First-principles data

RPBE//r²SCAN+rVV10 gives the etch step (*O)2(*S)SiF + HF(g) + NH3(g) → (*O)(*S)SiF2 + *OH + NH3(g) (HF breaking the Si-O back bond, with NH3 as the proton's relay; S in place of one of the site's O neighbours) on α-cristobalite SiO2(101) with 4.9 single silanols per nm² (1.63 nm² cell) (remark: not checked against measurements; the product is barely a minimum) an E(adsorbed products) − E(separated reactants) of 0.35 eV.

RPBE//r²SCAN+rVV10 gives the etch step *GaCl2 + HCl(g) → *GaCl2-Cl + H (on 1 O), where Cl is shared with Ga (HCl splitting its H-Cl bond; once the site has reacted with 2 HCl) on bare β-Ga2O3(010) (1.37 nm² cell) (remark: not checked against measurements; other bonds change too; the surface is metastable, as it has a lower form) a product energy relative to the separated reactants of -1.01 eV.

RPBE//r²SCAN+rVV10 predicts that the etch step (*Si)GeCl3 + *Ge-Cl → *Si + *Ge + GeCl4(g) (GeCl4 leaving, with a neighbour's Cl; once the site has reacted with 2 Cl2) on chlorine-passivated Si0.5Ge0.5(100)-2×1 surface with a single Cl bonded to every dimer atom (at the Ge that starts bonded to Cl at 2.18, Cl at 2.18, Cl at 2.19, Cl at 2.78 and Si at 2.53 Å, whose 2.53 Å bond breaks, 1.22 nm² cell) (remark: not checked against measurements; includes the strain of a crowded layer; may include the relief of strain in an etched pit; one random arrangement of the alloy) has a reaction energy to the adsorbed products, before desorption of -2.41 eV.

HSE06-D3(BJ)//r²SCAN+rVV10 with a CCSD(T) cluster correction predicts that the etch step (*N)3Si(NH2) + HF(g) + HF(g) → (*N)3SiF + HF(g) + NH3(g) (HF replacing NH2, with a second HF as the proton's relay) on NH2/NH-terminated β-Si3N4(10-10) (4.5 NH2/nm², 4.5 NH/nm²) (supercell cross-section 1.32 nm²) (remark: not checked against measurements) has a ΔE (separated reactants → separated products) of -1.05 eV, a final-state energy relative to the separated reactants (products still adsorbed) of -1.78 eV and an E(both gaseous products desorbed) − E(both adsorbed) of 0.74 eV.